Task: estimate the B3LYP-D4/C-PCM result for the second TS in the Si-N bond-breaking reaction of the SiCN model cluster Si(NH₂)₃-NHCH₃ with HF₂⁻(aq) (3 further explicit waters, etchant at 1 mol/L, associative path; at this point: Si-N breaks).
Answer: Si(central)–N(leaving) bond length 2.924 Å and absolute value of the imaginary frequency 42 cm-1

Task: estimate the r2SCAN+rVV10//rev-vdW-DF2 result for CH₃C(C)C(CC)CHCHCC* dissociation into CCCHCHCCC* and CH₃CC* on Ru(0001) (remark: not checked against measurements).
Answer: reaction energy for separately adsorbed reactants and products -0.11 eV